| compound | space group | system | theory | O Bader charge q (ground state) [e] | Δq_Bader(O) relative to the pristine bulk [e] |
|---|---|---|---|---|---|
| alpha-quartz SiO2 | P3221 | N on O's site next to P on Si's site, charge 0, atom: O with 1 P at 1.58 Å and 1 Si at 1.65 Å, 1.6 Å from the defect | r²SCAN | -1.59 | 0.03 |